Computed values

Task: estimate the r2SCAN+rVV10 result for InTe₄Y₂ (space group #12).
Answer: volume 33.7 Å^3/atom